DFT results

HSE06 predicts that trigonal LaAgCdSb2 in P3m1, No. 156 (+4.5% shear strain between [11-20] and [1-100]) (remark: without LO-TO splitting) has a highest Γ-point phonon frequency of 143 cm-1.